Calculated properties

## amorphous SiO2 with 4.1 OH per nm², reaction O-H* + Ru(EtCp)2 → O-Ru(EtCp)* + EtCpH (Ru(EtCp)2 = bis(ethylcyclopentadienyl)ruthenium) at a full inhibitor layer of butyltrihydroxysilane (bound by Si(nBu)(OH)3 + H* → SiC4H11O2* + H2O; 2.8 per nm²), 1.45 nm² cell, gas at 10 Pa
transition-state theory on ωB97M-V//r2SCAN+rVV10 results
remark: not checked against measurements; from a constrained structure, not a true saddle; one patch of a glass that a learned potential made; the slab has a lower form; with estimated vibrations
log10(r_net / s⁻¹) per site at 150 °C, competing reactions neglected: -30.6
log10(r_net / s⁻¹) per site at 250 °C, competing reactions neglected: -25.4
log10(r_net / s⁻¹) per site at 350 °C, competing reactions neglected: -21.8

## amorphous Si3N4, surface groups: 4.3 NH2/nm² + 4.3 NH/nm², reaction [CH3O3S]* + MoCl5 → Cl* + [CH3O3S]MoCl4 at a full inhibitor layer of methanesulfonic acid (bound by MeSO3H + NH2* → CH3SO3* + NH3; 3.4 per nm²), less one molecule per cell,, cell footprint 1.16 nm², gas pressure set to 10 Pa
transition-state theory on rev-vdW-DF2//r2SCAN+rVV10 results
remark: not checked against measurements; from a constrained structure, not a true saddle; its edge-sharing tetrahedra may be unusually reactive; one patch of a glass that a learned potential made; the slab has a lower form; with estimated vibrations
log10(r_net / s⁻¹) per site at 250 °C, competing reactions neglected: -21.0
log10(r_net / s⁻¹) per site at 400 °C, competing reactions neglected: -16.8
log10(r_net / s⁻¹) per site at 550 °C, competing reactions neglected: -14.1